Simulation summary

[LAK on r2SCAN geometries] amorphous In-Ga-Zn oxide (In:Ga:Zn = 4:2:3), O atom (bonded to 2 In and 1 Zn; 2.98 Å from the defect) at interstitial H (charge +1; as a hydroxyl; nearest metals Zn at 2.4 Å, In at 2.5 Å, Zn at 2.6 Å, In at 2.7 Å and Ga at 3.0 Å) (remark: such values missed their lab check; a learned potential made the glass): oxygen-17 quadrupolar coupling C_Q = 3.77 MHz